First-principles data

compound & space group & theory & calculated gap between occupied and unoccupied bands at the sampled k-points (may overestimate the band gap, reported as 0 below 0.1 eV) [eV] \\
\hline
FeCo3Cr2O8 & Cm & DFT-r2SCAN & 0.00 \\
SrCo4InO7 & Cmc21 & PBE+U & 0.60 \\
La4V6O19 & C2 & PBE+U & 0.16 \\
PbNiBO4 & Ccc2 & DFT-r2SCAN & 0.00 \\